Simulation summary

r²SCAN run on PbCdS2 (space group #1), point defect V_Pb (q = 0) (site 3 of 3), 24-atom cell, from the pure elements finished: E_form = 2.49 eV
GAM run on AgIn8 (space group #139), (100)-oriented surface, 19.6 Å film finished: WF = 3.79 eV
LDA run on AuAg4 (space group #139), (110)-oriented surface, 6.1 Å film (remark: doubtful: it includes the strain energy of another functional's geometry) finished: E_surf = 1.54 J m-2
r2SCAN+SOC run on La2AgSi (space group #11), point defect La_Ag (q = 0), 32-atom cell finished: density of states within about 0.4 eV of the Fermi energy = 0.884 states/eV per atom